amorphous Si2N2O (1.7 NH2/nm², 3.4 OH/nm², 3.4 NH/nm²), reaction O-H* + RuO4 → O-RuO3(OH)*, cell footprint 1.18 nm², gas pressure set to 10 Pa by transition-state theory on optB88-vdW//r2SCAN+rVV10 (remark: r2SCAN+rVV10 missed its lab check on sticking probabilities; an electron probably moves on adsorption; its edge-sharing tetrahedra may be unusually reactive; one patch of a glass that a learned potential made; the slab has a lower form) => Arrhenius activation energy of the reaction from the adsorbed state at 250 °C 0.91 eV, decadic logarithm of the rate coefficient in s⁻¹ for reaction out of the adsorbed state at 250 °C 3.0, log10 of the gross forward rate per site in s⁻¹ at 250 °C, not corrected for the reverse reaction -3.6
conversion of H2O2 and Si(OH)(PH2)(SiH3)2 to H2O and Si(OH)(PH2)(SiH3)(OSiH3) in an aqueous medium, purely implicit solvation in pure water, undissociated molecules at 1 M by PBE0-D3(BJ)/SMD//B3LYP-D4 (remark: checked against only a few measurements) => change in Gibbs energy on reaction at 25 °C -497.8 kJ/mol
beta-Si3N4 (space group P63/m), vacancy of Si, charge 0, spin 1, about Cs symmetry, nucleus: Si with 4 N at 1.70 to 1.74 Å, 1.7 Å from the atom with the most spin, mean of 2 alike by DD-PBE0 on HSE06 geometries => spin-up minus spin-down electron count in the atom's Voronoi cell 0.006 electrons
C dangling bond back-bonded to three Si atoms near the Al2O3/4H-SiC(0001) interface, interface 2 (Al2O3 on the carbon face, (000-1), of 4H-SiC), 1.0 Å into the 4H-SiC by TASK (remark: one site in one model; the same calculation in HSE06 failed its lab check) => E(0/-1) − EV in terms of the 4H-SiC valence band edge 0.92 eV